DFT results

Q: What does r²SCAN+rVV10 give for LaAlO3 (01-12) (R-3c)/Ir (100) (Fm-3m) (remark: an idealized interface; this method failed its lab check)?
A: The static (relaxed-ion) inverse interfacial capacitance is 1.0 m²/F and the excess equivalent oxide thickness Δteq with ions relaxed in the field is 0.3 angstrom.

Task: estimate the r²SCAN+rVV10 result for Mo5Si3 (100) (I4/mcm)/Sc2Si2O7 (010) (C2/m).
Answer: smallest cross-interface atomic separation 2.05 angstrom and interfacial dipole energy 1.34 eV

Q: What does r²SCAN+rVV10 with HSE06 band edges give for BaMoO4 (101) (I41/a)/ZrO2 (100) (Pca21)?
A: The valence band offset ΔEv (positive if lower in ZrO2) is -0.19 eV and the conduction band offset ΔEc (positive if lower in ZrO2) is -0.16 eV.

Q: What does a dielectric-dependent hybrid with spin–orbit coupling give for β-Al0.25Ga1.75O3/β-Al0.5In0.25Ga1.25O3 on β-Al0.5In0.25Ga1.25O3(−201)?
A: The conduction band offset ΔEc (positive if lower in β-Al0.25Ga1.75O3) is 0.123 eV, the computed band gap of β-Al0.25Ga1.75O3 is 5.140 eV and the computed band gap of β-Al0.5In0.25Ga1.25O3 is 5.127 eV.

Q: What does r²SCAN+rVV10 with HSE06 band edges give for I4mm Pb2ZrTiO6(110) [perovskite (100)] on P4mm PbTiO3(100)?
A: The valence band offset ΔEv (positive if lower in PbTiO3) is 0.01 eV.

Task: estimate the r²SCAN+rVV10 result for P-6m2 MoC(11-20) on C2/c Nb2O5(100).
Answer: smallest cross-interface atomic separation 2.04 angstrom and interfacial dipole energy -0.72 eV

Task: estimate the r2SCAN result for a CoPt/a-HfSiO4 gate stack (remark: a learned potential made the glass; this method failed a lab check: effective work function on HfO₂).
Answer: Φm,eff 4.900 eV

Q: What does r²SCAN+rVV10 with HSE06 band edges give for B6As (10-11) (R-3m)/DyNiSb (110) (F-43m) (remark: 4f levels left out)?
A: The valence band offset ΔEv (positive if lower in DyNiSb) is -2.11 eV and the conduction band offset ΔEc (positive if lower in DyNiSb) is 0.85 eV.

Task: estimate the r²SCAN+rVV10 result for I4/mmm MoSi2(110) on R-3c Fe2O3(0001) (remark: this method failed a lab check: work of separation).
Answer: work of separation W_sep 1.89 J/m2

Q: What does a dielectric-dependent hybrid with spin–orbit coupling give for the interface of La0.5Bi0.5Ga0.25In0.75O3 with Ba0.5Pb0.5Zr0.75Ti0.25O3 grown on La0.5Bi0.5Ga0.25In0.75O3(001)?
A: The valence band offset ΔEv (positive if lower in Ba0.5Pb0.5Zr0.75Ti0.25O3) is 0.113 eV, the computed band gap of La0.5Bi0.5Ga0.25In0.75O3 is 3.896 eV and the computed band gap of Ba0.5Pb0.5Zr0.75Ti0.25O3 is 3.561 eV.

Q: What does r²SCAN with HSE06 band edges give for Si (110) with a Ni3Si overlayer, with segregated Mo (remark: this method failed its lab check)?
A: The Schottky barrier to the conduction band is 0.45 eV and the Schottky barrier to the valence band is 0.67 eV.

Q: What does HSE06 give for Cu as an interstitial at the interface of In0.5Al0.5P on In0.5Ga0.5P(001) (1.55×10¹⁴ per cm²)?
A: The interface segregation energy with respect to a bulk-like site in In0.5Ga0.5P is -0.07 eV, the interface segregation energy with respect to a bulk-like site in In0.5Al0.5P is 0.01 eV and the partition energy in In0.5Al0.5P relative to In0.5Ga0.5P is -0.08 eV.